Compound	System	Theory	Nearest O–Nb separation [angstrom]
subsurface interstitial O under the Si-terminated NbSi2(10-12) surface	1.0 O atoms/nm², most stable site 2.15 to 4.3 Å deep	rev-vdW-DF2	2.29